DFT results

1. rubidium thiocyanate in R3m, rhombohedral: HSE06 theoretical minimum direct band gap 5.48 eV
2. LuInF6 in Fm-3m, cubic: r2SCAN net spin moment 0.00 μB per atom
3. YAlSi in P-6m2, hexagonal: r²SCAN+rVV10 net spin moment 0.00 μB per atom
4. betaII-lithium zinc silicate: r2SCAN electronic contribution to the dielectric constant 2.86, lowest zone-center optical phonon frequency 112 1/cm, max. Gamma-point phonon frequency (incl. LO/TO splitting) 994 1/cm
5. ZnSe6 in C2, monoclinic: r²SCAN+rVV10 enthalpy of formation -0.15 eV atom⁻¹
6. Li28Te17 in I-43m, cubic: HSE06 enthalpy of formation -1.03 eV atom⁻¹
7. Sn3Se2S in P21/m: vdW-DF-cx mass per unit volume 5.99 g/cm³, energy relative to competing phases 6 meV atom⁻¹
8. KAlTe2 in I4/mcm, tetragonal: HSE06 theoretical minimum direct band gap 2.54 eV
9. NaPrF4 in P3, trigonal: HSE06 (remark: 4f levels left out) theoretical electronic band gap 9.71 eV
10. Ag2SiP2 in I-42d: r2SCAN mass per unit volume 5.53 g/cm³, energy relative to competing phases -15 meV atom⁻¹, E_coh 3.55 eV atom⁻¹
11. Cu2SeI in P-3m1, trigonal: r2SCAN net spin moment 0.00 μB per atom
12. BaMg4Pt in Cmcm, orthorhombic: r²SCAN+rVV10 solar absorptivity of a planar surface 28 %, quasi-static Q_LSPR (−ε_1/ε_2) at 633 nm 1.00, reflectance (633 nm) 70 %, daylight transmittance at a film thickness of 10 nm 37 %, reflectivity difference ΔR between polarisations at λ = 633 nm 12 points, middle principal plasma frequency normalised by the highest 0.78
13. Rb7CaLu6F27 in Immm, orthorhombic: r2SCAN enthalpy of formation -3.88 eV atom⁻¹
14. PdAs in P63/mmc, hexagonal: r2SCAN net spin moment 0.00 μB per atom
15. Rb2AgScCl6 in Fm-3m, cubic: HSE06 theoretical electronic band gap 4.82 eV
16. YAgCdP2 in P3m1, trigonal: r²SCAN+rVV10 mass per unit volume 5.98 g/cm³, energy relative to competing phases 52 meV atom⁻¹, E_coh 3.96 eV atom⁻¹
17. Ca3Y5Cu2Zn2 in P4/mmm, tetragonal: r2SCAN cell volume per atom 27.1 Å³/atom
18. potassium metatitanate in Cmcm, orthorhombic, gap: G0W0: the Bethe-Salpeter equation (on r²SCAN's bands, from G0W0's gap) theoretical excitation energy of the lowest bright exciton (using the G0W0 quasiparticle gap) 4.53 eV
19. InBr in Cmcm: r²SCAN+rVV10 electron effective mass for density of states calculations 0.40 m_e, lightest principal electron mass 0.15 m_e, effective electron mass m_n* in the direction of largest mass 0.39 m_e, vertical energy gap from the conduction band edge to the next band up 1.48 eV, valence-band DOS effective mass 0.57 m_e, m_h* along the lightest direction 0.16 m_e
20. Ga2GeSiS2 in P21/m, monoclinic: a calculation of effective masses (r²SCAN on HSE06's structure, without spin-orbit coupling) r2SCAN mean effective mass m* of the heavier carrier type 0.35 m_e
21. beta′-molybdenum(VI) oxide: r²SCAN, of the electrons alone, at long wavelengths birefringence magnitude 0.204, refractive index n 2.367 [experiment: MoO3 (Pnma): refractive index 2.3]
22. NaBaV3O9 in P-6c2, hexagonal: r²SCAN+rVV10 mass per unit volume 3.27 g/cm³, energy relative to competing phases 70 meV atom⁻¹, E_coh 5.81 eV atom⁻¹
23. hexagonal Pd2Ge in P-62m, hexagonal: r²SCAN, for the best-conducting or the mean polarisation first plasmon energy E_p (best-conducting or mean polarisation) 15.94 eV
24. PbGe4Se5 in P3m1, trigonal: vdW-DF3-opt2 polar well depth 7.1 meV atom⁻¹